First-principles data

Within r²SCAN+rVV10, V_Ni× in rhombohedral Pd₄Ni (#166) (periodic cell with 35 atoms) is found to have an average DOS within approximately ±0.4 eV of the Fermi level of 1.044 states/eV per atom, a spin polarization P close to the Fermi level of -33.35 %, a total spin magnetic moment of the cell of 15.89 μB and a maximum local spin moment of 1.143 μB.